Calculated properties

r²SCAN run on NaGdCu₂P₂ (#164) finished: calculated VBM–CBM gap = 0.00 eV